amorphous InGaZnO4 of low density (5.53 g/cm³), O atom (neighbours Zn at 1.87 Å (which has 4 O), In at 2.06 Å (5 O), In at 2.13 Å (6 O)), defect-free, quenched sample 2, 1 eV broadening, energy scale calibrated to ZnO's measured peak / r2SCAN with half a core hole (remark: not checked against measurements; a learned potential made the glass) / X-ray absorption cross-section σ at O K-edge peak 1 of 3: 1.02 Mb / absolute height of the 2nd of 3 peaks in the oxygen K-edge absorption spectrum: 0.85 Mb / O K-edge absorption cross section at the 3rd of 3 peaks: 0.82 Mb